Computed values

InAsO$_4$ (space group C222$_1$) | DFT-PBEsol (remark: doubtful: it relaxed to a cell whose proportions differ from the given one's by over 8%) | formation energy per atom -1.37 eV atom⁻¹; vs measured: InAsO4 (phase not stated): formation enthalpy = -233.8 kcal/mol (298 K)